Simulation summary

amorphous indium zinc oxide with an atomic In:Zn ratio of 1:2, O atom (bonded to 2 In and 2 Zn; 3.45 Å from the defect) at interstitial H (charge -1; as H on metal; nearest metals Zn at 1.7 Å, Zn at 1.8 Å, In at 2.1 Å, Zn at 3.1 Å and Zn at 3.7 Å); HSE06 on r2SCAN geometries (remark: such values missed their lab check; a learned potential made the glass; usually not the lowest form at this charge); ¹⁷O quadrupole coupling constant (C_Q) -1.09 MHz
amorphous indium zinc oxide with an atomic In:Zn ratio of 2:1, 11 O atoms (those within 4 Å of the defect) at interstitial H (charge -1; as H on metal; nearest metals In at 1.9 Å, In at 1.9 Å, In at 3.0 Å, In at 3.1 Å and In at 3.4 Å); DFT-r2SCAN (remark: not checked against measurements; a learned potential made the glass; the structure isn't a minimum in HSE06; usually not the lowest form at this charge; without the cell's charged background, about 0.2 eV higher per unit of positive charge); average initial-state O 1s BE shift vs. the same atoms in the defect-free cell -0.19 eV
gaseous MnBr(CO), name: bromo(carbonyl)manganese; binary-encounter-Bethe (BEB) theory on Hartree-Fock orbitals with an ωB97M-V threshold (remark: not checked against measurements; Hartree-Fock's electronic state may differ from DFT's); Maxwellian electron-impact ionization rate coefficient at Te = 2 eV 4.1e-16 m³/s; Maxwellian electron-impact ionization rate coefficient at Te = 3 eV 2.7e-15 m³/s; Maxwellian electron-impact ionization rate coefficient at Te = 5 eV 1.5e-14 m³/s; Maxwellian electron-impact ionization rate coefficient at Te = 10 eV 7.2e-14 m³/s
Ca2MgPd2 (Immm); DFT-HSE06 (remark: not checked against measurements); Sharvin conductance per unit area through the (111) plane 0.552 ×10¹⁵ S/m²; ballistic conductance per area, mean over all planes 0.525 ×10¹⁵ S/m²
InGaZnO₄ (amorphous, bare surface), N atom (in C2H6N; bonded to 2 C, and to Ga of the surface) of reacted Ti(NMe2)4 (split into C6H18N3Ti (on O and Zn) and C2H6N (on Ga)), surface coverage 0.86 nm⁻²; r2SCAN on r2SCAN+rVV10 geometries (remark: one small patch, and a learned potential made the glass; other products may be lower); ground-state QTAIM charge of N -1.28 e; Bader charge of N with the core hole (hole charge included) -1.19 e; Bader electrons gained by the adsorbate upon core-hole creation (overestimates the charge transfer) 0.24
fcc copper, B at an interstitial site, in the energetically most favorable arrangement on its migration route; DFT-r2SCAN (remark: the same calculation in PBEsol missed its lab check); isotropic elastic dipole (positive for lattice expansion) 10.1 eV
system of one Ne atom and a single unsupported 1H-MoSe₂ sheet without defects, TS geometry for crossing the membrane; r2SCAN+rVV10; frozen-sheet ν̃_harm of the highest guest mode 432 cm^-1; harmonic vib. freq. of the guest (2nd highest, frozen host) 420 cm^-1
adsorbate-free Ru (0001) facet, C atom (in C4H9S; bonded to 2 H and 2 C; one of 2 alike) of reacted BuSH (split into C4H9S (on Ru) and H (on Ru)), surface coverage 0.99 nm⁻²; RPBE ΔSCF on r2SCAN+rVV10 geometries (remark: not checked against measurements; other products may be lower); core-level C 1s binding-energy shift (relative to C bonded to 2 H and 2 C in gaseous BuSH, 1.52 and 1.53 Å from its heavy neighbours, after adding the adsorbate-free surface's work function) -1.28 eV
hexagonal ScAuGe (P6₃mc), r2SCAN lattice parameters and atomic positions; DFT-PBEsol; resistivity–mean free path product for transport along a, constant-λ approximation 101 ×10⁻¹⁶ Ω m²; ρ₀λ product along c (constant mean free path approximation) 98.0 ×10⁻¹⁶ Ω m²; product of bulk resistivity and electron mean free path ρ0λ (constant λ, conductivity averaged over directions) 99.7 ×10⁻¹⁶ Ω m²
cubic titanium mononitride (Fm3̄m), substrate-free layer, 2.33 nm thick, parallel to the (100) plane, thickness of 11 atomic planes; DFT-r2SCAN (remark: not checked against measurements); energy per atom relative to the bulk crystal at 0 K 0.074 eV per atom; excess energy per unit nominal surface area at 0 K 1.46 J/m2
alpha-aluminium oxide (R3̄c), substitutional Hf impurity at the Al site, q = +1, defect density 1×10²⁰ cm⁻³, without phonon-carrier scattering, orientational average; HSE06 (partly with r2SCAN force constants) + T-matrix and Boltzmann transport (remark: the same calculation in r2SCAN missed its lab check on dopants that give free carriers; the defect's scattering is probably a little low; may not be converged in the phonon mesh); κ_lat at 300 K with the defect modeled as a pure force-constant perturbation 32.4 W/(m·K)
gaseous AlCl(NMe2), name: chloro(dimethylamido)aluminium; binary-encounter-Bethe (BEB) theory on Hartree-Fock orbitals with an ωB97M-V threshold (remark: not checked against measurements); total electron-impact ionization cross section at 8 eV 0.00345 Å²; total electron-impact ionization cross section at 10 eV 0.397 Å²; total electron-impact ionization cross section at 12 eV 0.977 Å²; total electron-impact ionization cross section at 15 eV 2.38 Å²; total electron-impact ionization cross section at 20 eV 5.51 Å²; total electron-impact ionization cross section at 30 eV 9.82 Å²
gaseous GaCl(NEtMe), name: chloro(ethylmethylamido)gallium; r2SCAN-D4//ωB97X-D3(BJ) (remark: not checked against measurements); IE_v 8.26 eV; vertical first electron affinity 1.50 eV; adiabatic EA 2.24 eV; first VDE of the corresponding monoanion 2.80 eV
clean RuAl(110), Cl atom (bonded to W; one of 3 alike) of intact adsorbed WCl6, surface coverage 1.00 nm⁻²; r2SCAN+rVV10 (remark: at best metastable, as a reacted form is lower); bond distance R(Cl–W) 2.28 Å; Δz above the uppermost heavy atom of the adsorbate-free surface 4.7 Å
cristobalite-like germanium(IV) selenide (I4̄2d), substitutional Cr impurity at the Ge site; r2SCAN+rVV10 with HSE06 band edges (remark: such peaks were too low in GaN; this method missed its lab check on levels); PL band maximum ħω_max for radiative capture of a VBM hole in charge state -1 0.88 eV
CH3C(CH3)NH adsorbed on Mo(321); detailed balance with unit sticking on rev-vdW-DF2 (remark: this method missed its lab check on binding energies); log10 of the rate constant for desorption in s⁻¹ at 200 °C -6.9; log10 of the rate constant for desorption in s⁻¹ at 300 °C -2.6; log10 of the rate constant for desorption in s⁻¹ at 400 °C 0.3
Co(C₂H₄)Cl/CoAl(110) with mixed Al/Co termination; RPBE//rev-vdW-DF2 (remark: the same calculation in rev-vdW-DF2 missed its lab check); E_f (vs. Co(s), CH₄(g), HCl(g), H₂(g)) 2.11 eV
gas-phase reaction Sc(dmae)3 → Sc(dmae)2 + dmae, dmae: 2-dimethylaminoethoxo; a collision-limit estimate on ωB97M-V//PBE0-D3(BJ) (remark: not checked against measurements; the functionals disagree widely); log10 of the upper-bound first-order rate constant (s⁻¹) in the high-pressure limit at 200 °C -37.6; log10 of the upper-bound first-order rate constant (s⁻¹) in the high-pressure limit at 300 °C -27.2; log10 of the upper-bound first-order rate constant (s⁻¹) in the high-pressure limit at 400 °C -20.0
Cu occupying Al sites at the (211) twin boundary of θ-CuAl₂, substituting on the most open Al site, one antisite atom per 0.74 nm²; DFT-r2SCAN (remark: not checked against measurements); solute segregation energy, referenced to a substitutional site in bulk CuAl₂ (negative values favour segregation) -0.19 eV
amorphous SiO2 with 4.1 OH per nm², reaction O-H* + HfCpCl3 → O-Hf(C5H5)Cl2* + HCl (HfCpCl3 = trichloro(cyclopentadienyl)hafnium) at a full inhibitor layer of bis(dimethylamino)dimethylsilane (bound by SiMe2(NMe2)2 + H* → SiC4H12N* + C2H7N; 2.1 per nm²), less one molecule per cell,, 1.45 nm² cell; r2SCAN+rVV10 (remark: one patch of a glass that a learned potential made; the reference layer relaxed to a lower form; the slab has a lower form); H–Cl distance of the forming or breaking bond in the activated complex 1.36 Å; Hf–O distance of the forming or breaking bond in the activated complex 2.05 Å; O–H distance of the forming or breaking bond in the activated complex 1.53 Å; Hf–Cl distance of the forming or breaking bond in the activated complex 2.99 Å
triclinic hafnium zirconate (P1̄), Ta at an interstitial site, ordered alloy; G0W0 from r2SCAN + r2SCAN relaxation energies (remark: a lower state may be missing; spin-orbit coupling matters here, and is left out; less sure for a partly filled d or f shell; an unsure finite-size correction; the host's gap may be too narrow; not converged with the cell's size; not checked against measurements); (+5/+4) transition level above the valence band 2.23 eV; (+4/+3) transition level above the valence band 3.06 eV
Pca21-phase ZrO₂ with germanium on 3.12% of its cation sites and charge-uncompensated vacancies on 1.56% of its O sites, stress-free, one SQS (Zr₃₁GeO₆₃), homogeneous switching, polar layers become spacers and spacers become polar; r2SCAN+rVV10 (remark: this method missed its lab check; real films switch at far lower fields); Ec,int from the path's maximum slope, forward direction 10.6 MV/cm; intrinsic switching field from the maximum slope of the energy path, backward 7.6 MV/cm
SiH₄ adsorption on Si(100)-2×1 with a single F on each atom of every dimer, undissociated, 0.85 molecules/nm²; r2SCAN+rVV10 (remark: not checked against measurements); adsorption energy, negative when adsorption is favourable -0.24 eV
perovskite-type SrTiO₃/CaTiO₃ superlattice with (111) interfaces, 1 and 1 cation planes in turn, stress-free, space group Pmn21; DFT-PBEsol (remark: not checked against measurements); wavenumber of the lowest-lying optic mode at the Brillouin-zone centre (40-atom cell, no LO–TO splitting) 40 cm^-1; maximum optical phonon frequency at Γ (40-atom cell, LO–TO splitting neglected) 806 cm^-1